crystal, system, theory, remark, theoretical bandgap [eV]
a 5-layer stack of BN in Ab Ca Ac Ba Ab stacking, "sites lettered from the bottom, anions in capitals", HSE06 on r²SCAN+rVV10 geometries, not checked against measurements, 5.49